Q: What does r2SCAN+rVV10 give for a freestanding (011)-oriented Hf0.5Zr0.5O2 thin film 8 cation layers thick, cut from the ferroelectric orthorhombic Pca2_1 phase (polar axis [001], Hf planes alternating with Zr planes, O → 2 F substitution at a coverage of 2 per 37 Å² on each surface) (remark: not checked against measurements; includes the effect of the field from its faces' net charge)?
A: The slab excess energy over the bulk crystal and isolated HF and H2O at 0 K, divided by the combined area of both faces is -0.115 J m⁻² and the E_rel w.r.t. bulk monoclinic P21/c, HF(g) and H2O(g) at 0 K is 5.2 meV per cation.

Task: estimate the PBEsol on r2SCAN+rVV10 geometries result for a freestanding (001)-oriented ZrO2 thin film 4 cation layers thick, cut from the ferroelectric orthorhombic Pca2_1 phase (polar axis along c, clean surfaces, labeled by the as-cut polarization) (remark: not checked against measurements; the film left that phase as it relaxed, and what it became depends on the search).
Answer: surface excess energy per unit area relative to the parent crystal, averaged over both sides 1.405 J m⁻², relative energy ΔE referenced to monoclinic P21/c bulk 637.6 meV per cation and ΔE_vac (P+ surface minus P− surface) 0.00 eV

Q: What does r2SCAN on r2SCAN+rVV10 geometries give for a free-standing (110) film of 4 cation layers cut from tetragonal (P42/nmc) HfO2 (indexed on a 3.6 × 3.6 × 5.2 Å cell, with 2 × (O replaced by 2 F) on each face per 26 Å² cell) (remark: not checked against measurements; the film left that phase as it relaxed, and what it became depends on the search)?
A: The slab excess energy over the bulk crystal and isolated HF and H2O at 0 K, divided by the combined area of both faces is -1.787 J m⁻², the E_rel w.r.t. bulk monoclinic P21/c, HF(g) and H2O(g) at 0 K is -577.5 meV per cation and the magnitude of the vacuum-level offset between the two faces is 0.00 eV.